{"formula": "PbS", "sg": "P63mc", "case": "(10-10) surface, 10.7 Å film", "xc": "PBE", "average nearest-neighbor distance ⟨d_NN⟩ [Å]": 2.780, "slab thickness between the outermost nuclei [Å]": 9.184, "minimum distance between any two atoms [Å]": 2.729}
{"formula": "hexagonal NiSe(101̄0)", "case": "12.6 Å film", "xc": "r²SCAN", "average nearest-neighbor distance ⟨d_NN⟩ [Å]": 2.452, "slab thickness between the outermost nuclei [Å]": 11.50, "minimum distance between any two atoms [Å]": 2.439}
{"formula": "w-BN(112̄0)", "sg": "#186", "case": "7.7 Å film", "xc": "PBE", "average nearest-neighbor distance ⟨d_NN⟩ [Å]": 1.500, "slab thickness between the outermost nuclei [Å]": 6.298, "minimum distance between any two atoms [Å]": 1.418}
{"formula": "In3P2As", "sg": "I4/mmm", "case": "(100) surface, 7.8 Å film", "xc": "r²SCAN", "average nearest-neighbor distance ⟨d_NN⟩ [Å]": 2.650, "slab thickness between the outermost nuclei [Å]": 6.340, "minimum distance between any two atoms [Å]": 2.606}
{"formula": "TaNbC", "sg": "P3m1", "case": "(11-20) surface, 9.3 Å film", "xc": "PBEsol", "average nearest-neighbor distance ⟨d_NN⟩ [Å]": 2.122, "slab thickness between the outermost nuclei [Å]": 7.612, "minimum distance between any two atoms [Å]": 2.082}
{"formula": "LiAlO₂(001)", "sg": "#92", "case": "4.7 Å film", "xc": "PBEsol", "average nearest-neighbor distance ⟨d_NN⟩ [Å]": 1.736, "slab thickness between the outermost nuclei [Å]": 3.365, "minimum distance between any two atoms [Å]": 1.672}
{"formula": "ordered Mg₀.₅Zn₀.₅O(101̄0)", "sg": "#166", "case": "5.2 Å film", "xc": "PBEsol", "average nearest-neighbor distance ⟨d_NN⟩ [Å]": 1.914, "slab thickness between the outermost nuclei [Å]": 6.165, "minimum distance between any two atoms [Å]": 1.753}
{"formula": "ZrSnS₄", "sg": "#12", "case": "ultrathin sheet, 3 layers", "xc": "PBE+D3(BJ)", "average nearest-neighbor distance ⟨d_NN⟩ [Å]": 2.555, "height difference Δz between the highest and lowest atoms [Å]": 14.57, "mean interlayer distance [Å]": 5.808}